Computed values

Crystal & System & Theory & Remark & Stable charge state with the Fermi level at the VBM of orthorhombic Hf0.5Zr0.5O2 [e] & Stable charge q for EF at the CBM of orthorhombic Hf0.5Zr0.5O2 [e] \\
\hline
interstitial O near the interface of orthorhombic Hf0.5Zr0.5O2(100) on amorphous Al2O3 & 4.1 Å into the amorphous Al2O3 from interface 1, bonded to 3 Al at charge 0, bonded to 3 Al at charge -2 & r2SCAN & one site in one model; shallow levels aren't counted; the defect moves or rebonds away from this site & 0.00 & -2 \\